Calculated properties

Within HSE06, SrOs$_{2}$O$_{6}$ [P$\bar{3}$1m, #162] is found to have a volume of 13.9 Å³/atom. Within SevenNet-l3i5 (machine-learned potential), Li$_{6}$PO$_{5}$Cl [F$\bar{4}$3m, #216] is found to have a volume of 11.2 Å³/atom. BeCdGe$_{2}$Bi$_{4}$ [I$\bar{4}$, #82] was studied in PBEsol, where its lowest optical phonon at the zone centre (negative if imaginary) equals 27.90 cm⁻¹. Ta2CoRu5 [I4/mmm] (at 1.5 GPa) was studied in r2SCAN+SOC, where its calculated band gap equals 0.00 eV. Within rVV10, HgSnSe [Cmme, #67] (remark: without LO-TO splitting) is found to have a highest zone-center phonon of 137 cm-1. Within r2SCAN, AlPd$_{2}$Cu [Fm$\bar{3}$m, #225] (remark: without LO-TO splitting) is found to have a highest zone-center phonon of 267 cm-1. Hf$_{3}$Pb [Cmcm, #63] was studied in SevenNet-0 (machine-learned potential) (remark: doubtful), where its volume equals 22.5 Å³/atom. LaMgPd2Zn [I-4m2] (on the lattice of SrMgPd2Zn) was studied in AM05, where its density of states within about 0.2 eV of the Fermi level equals 0.522 states/eV per atom.